| Crystal | Space group | Case | Theory | Perpendicular strain ε<sub>⊥</sub> along the (0001) normal [%] |
|---|---|---|---|---|
| Fe<sub>2</sub>S<sub>3</sub> | R-3c, rhombohedral | (0001) plane strained biaxially by -0.8% | GGA-PBE | 0.728 |
| Sb<sub>2</sub>SeTe<sub>2</sub> | R3m, rhombohedral | (0001) plane strained biaxially by +0.8% | PBE+D3(BJ) | -0.896 |